Calculated properties

monoclinic InCsO (C2/m) / r²SCAN+rVV10 / pressure coefficient of the mean refractive index 31.89 10⁻³ per GPa / highest photoelastic stress coefficient 40.42 per TPa / maximum acousto-optic figure of merit M$_{2}$ for longitudinal waves 80.6 10⁻¹⁵ s³/kg